Calculated properties

We ran DFT-r2SCAN on orthorhombic Ti3MoSi2 (#65) and found that its energy of formation is -0.58 eV per atom.
We ran DFT-r2SCAN on monoclinic WAlS4 (#12) and found that its mean distance from the S site to its 3 nearest neighbours is 2.441 Å.
When orthorhombic TaMoN2 (#25) is calculated with MACE-MPA-0 (machine-learned potential) (remark: without LO-TO splitting), the top optical phonon is 568 cm⁻¹.
We ran DFT-PBEsol on cubic HfFeIrIn (#216) (-1.2% biaxial strain in the (110) plane) and found that its density of states within about 0.2 eV of the Fermi level is 0.247 states/eV per atom, its mean Fermi velocity is 2.452 10⁵ m/s, its energy relative to the unstrained cell is 5.546 meV/atom and its mean in-plane stress, positive in tension is -4.831 GPa.
We ran DFT-HSE06 on tetragonal FeCo2AlC (#123) and found that its density of states within about 0.4 eV of the Fermi level is 0.234 states/eV per atom, its spin polarisation near the Fermi level is -22.36 % and its largest spin moment on one atom is 2.526 μB.
We ran vdW-DF3-opt1 on CaScAu2Ga2 (P-3m1) (at 8 GPa) and found that its density of states within about 0.2 eV of the Fermi level is 0.378 states/eV per atom.
We ran DFT-HSE06 on orthorhombic Nb5Mo3 (#25) and found that its theoretical band gap is 0.00 eV.
When MgCd2Se2Te (Imm2) is calculated with r2SCAN0, the theoretical band gap is 2.88 eV.
We ran DFT-r2SCAN on orthorhombic ordered HgS0.75Se0.25 (#31) and found that its volume is 26.9 Å³ per atom.
When W2Rh3Zn (P4/mmm) is calculated with HISS, the density of states within about 0.2 eV of the Fermi level is 0.375 states/eV per atom.
When orthorhombic MgAgZn2 (#65) is calculated with BEEF-vdW, the density of states within about 0.2 eV of the Fermi level is 0.304 states/eV per atom and the mean Fermi velocity is 10.58 10⁵ m/s.
We ran DFT-r2SCAN on hexagonal Pt5In (#189) (+1.6% biaxial strain in the (0001) plane) and found that its strain normal to the (0001) plane is -1.953 %.